{"compound": "Ca2Cu7Al3", "space_group": "P2/m", "method": "r²SCAN", "length of lattice vector a [Å]": 5.183, "lattice parameter b [Å]": 4.074, "lattice parameter c [Å]": 8.929}
{"compound": "Ti2Sn", "space_group": "I4/mmm", "method": "GGA-PBEsol", "calculated band gap [eV]": 0.00}
{"compound": "ScClI2", "space_group": "C2/m", "system": "sheet, 2 layers", "method": "BEEF-vdW", "ionization potential [eV]": 6.56}
{"compound": "Ba3V2O8", "space_group": "R-3m", "system": "H substituting for O (5-fold site), 1 in 16", "method": "AM05", "remark": "doubtful: it includes the strain energy of another functional's geometry", "energy of substitution [eV]": 5.09}
{"compound": "Al8N7P", "space_group": "Cm", "system": "neutral nitrogen-site vacancy (site 6 of 7), 32-atom cell, from the pure elements", "method": "MACE-MPA-0+D3(BJ) (machine-learned potential)", "formation energy [eV]": 4.22}
{"compound": "CaRuP", "space_group": "P4/nmm", "system": "(100) slab, 12.1 Å film", "method": "HSE12", "work function [eV]": 2.98}
{"compound": "Zr3Ti4NiSi8", "space_group": "Pm", "system": "neutral Ti vacancy (7-fold site), 32-atom cell, from the pure elements", "method": "OFR2", "remark": "doubtful: it includes the strain energy of another functional's geometry", "formation energy [eV]": 3.26}
{"compound": "ordered Hf0.5Zr1.5AlC", "space_group": "P3m1", "system": "neutral carbon interstitial, 32-atom cell", "method": "LDA", "average DOS within approximately ±0.4 eV of the Fermi level [states/eV per atom]": 0.423}
{"compound": "RuFeIrSi", "space_group": "F-43m", "system": "gold substituting for ruthenium, 12.5% Au", "method": "TM", "average DOS within approximately ±0.4 eV of the Fermi level [states/eV per atom]": 0.714, "DOS spin polarization near EF [%]": -57.16, "net μ_spin per cell [μ_B]": 32.64, "highest spin magnetic moment among all atomic sites [μ_B]": 3.030}
{"compound": "ordered RbNa2As0.5P0.5", "space_group": "Pmm2", "method": "PET-MAD-S 1.6 (machine-learned potential)", "volume per atom [Å3/atom]": 30.2}
{"compound": "Fe2Co", "space_group": "P-6m2", "system": "(11-20) slab, 4.9 Å film", "method": "HSEsol", "average DOS within approximately ±0.2 eV of the Fermi level [states/eV per atom]": 0.226, "DOS spin polarization near EF [%]": -25.61, "highest spin magnetic moment among all atomic sites [μ_B]": 3.299}
{"compound": "Ba4Nb3O10", "space_group": "I4/mmm", "system": "neutral barium-site vacancy (12-fold site), 34-atom cell, from the pure elements", "method": "r²SCAN", "formation energy [eV]": 2.94}
{"compound": "α-diniobium carbide", "space_group": "Pnma", "system": "manganese substituting for niobium (site 2 of 2), 1 in 16", "method": "GGA-PBEsol", "length of lattice vector a [Å]": 10.76, "lattice parameter b [Å]": 3.064, "lattice parameter c [Å]": 4.911, "mean distance between the dopant and its 3 nearest neighbours [Å]": 2.031, "ΔV_atom/V_atom [%]": -2.058}
{"compound": "Cs4Sb2O5", "space_group": "Cm", "method": "HSE", "hole eff. mass (directional harmonic avg.) [m_e]": 1.873}
{"compound": "CdZn4Te5", "space_group": "Cm", "system": "(010) surface, 4.3 Å film", "method": "r2SCAN+D4", "ionization potential [eV]": 5.58}
{"compound": "rock-salt magnesium selenide", "system": "platinum substituting for magnesium, 1 in 16", "method": "LDA", "remark": "doubtful", "calculated largest eigenvalue gap in the neighborhood of the Fermi level [eV]": 0.656, "observed": "undoped MgSe (zinc blende, F-43m): band gap = 4.05 eV (300 K)"}
{"compound": "PtSnTa2Se8", "space_group": "P3m1", "method": "HSEsol", "average DOS within approximately ±0.4 eV of the Fermi level [states/eV per atom]": 0.249}
{"compound": "AgCdGaTeSe2", "space_group": "Cc", "method": "HSE", "energy of mixing ΔE_mix (reference states: AgCdGaTe3 and AgCdGaSe3, both in space group Cc) [meV per atom]": 17.45}
{"compound": "HfInSe2", "space_group": "R3m", "system": "(11-20) slab, 5.4 Å film", "method": "LDA", "average DOS within approximately ±0.2 eV of the Fermi level [states/eV per atom]": 0.374}
{"compound": "corundum-type gallium oxide", "system": "arsenic substituting for oxygen, 1 in 24", "method": "HSE", "length of lattice vector a [Å]": 5.079, "lattice parameter c [Å]": 13.65, "mean distance between the dopant and its 4 nearest neighbours [Å]": 2.310, "ΔV_atom/V_atom [%]": 5.578}
{"compound": "VW", "space_group": "Cmmm", "system": "(100) slab, 4.6 Å film", "method": "WC", "remark": "doubtful: it includes the strain energy of another functional's geometry", "surface energy [J m⁻²]": 4.01}
{"compound": "BaNb4O6", "space_group": "P4/mmm", "system": "boron substituting for oxygen (6-fold site), 1 in 24", "method": "PBEsol+DMFT", "largest long-lived d-shell local moment in the paramagnetic state [μ_B]": 0.151, "max. d-shell μ_inst [μ_B]": 1.557}
{"compound": "In2GeO", "space_group": "Fdd2", "method": "MS2", "remark": "doubtful: the average over energy may be far from the value at the Fermi level itself, and can even change the other way", "average DOS within approximately ±0.4 eV of the Fermi level [states/eV per atom]": 0.137}
{"compound": "Cd2ZnSSe2", "space_group": "Cmc2_1", "system": "(110) slab, 18.6 Å film", "method": "GGA-PBEsol", "ionization potential [eV]": 5.52}
{"compound": "beta-selenium dioxide", "system": "iron substituting for selenium (site 2 of 2), 1 in 8", "method": "LDA", "calculated largest eigenvalue gap in the neighborhood of the Fermi level [eV]": 0.873, "calculated E_LUMO − E_HOMO [eV]": 0.873}
{"compound": "Zr4NiZn3", "space_group": "P4/mmm", "method": "vdW-DF2", "average DOS within approximately ±0.4 eV of the Fermi level [states/eV per atom]": 0.811}
{"compound": "Mg3Sc4Hf", "space_group": "P4/mmm", "system": "(110) surface, 9.1 Å film", "method": "r2SCAN+SOC", "work function [eV]": 3.38}
{"compound": "Mg2Rh3In", "space_group": "P4/mmm", "system": "aluminum substituting for indium, 1 in 4", "method": "r2SCAN+SOC", "average DOS within approximately ±0.4 eV of the Fermi level [states/eV per atom]": 0.425}
{"compound": "VCo3", "space_group": "Pm-3m", "system": "Ru substituting for V, 1 in 8", "method": "r²SCAN", "energy of substitution [eV]": 1.99}
{"compound": "InSbSe", "system": "Pb substituting for Sb (site 2 of 2) in a sheet, 1 in 12", "method": "MACE-MPA-0 (machine-learned potential)", "energy of substitution [eV]": 0.19}
{"compound": "Mn3FeC4", "space_group": "Pmm2", "method": "r²SCAN", "ρ_calc [g/cm³]": 5.587, "mean nearest-neighbour distance [Å]": 1.962, "length of lattice vector a [Å]": 3.412, "lattice parameter b [Å]": 3.969, "lattice parameter c [Å]": 5.898, "average distance from C to its 2 nearest neighbors [Å]": 1.964}
{"compound": "ordered Cd2Sn2.5Ge0.5O8", "space_group": "P-1", "system": "neutral oxygen-site vacancy (site 8 of 8), 26-atom cell, from the pure elements", "method": "WC", "remark": "doubtful: it includes the strain energy of another functional's geometry", "formation energy [eV]": 2.57}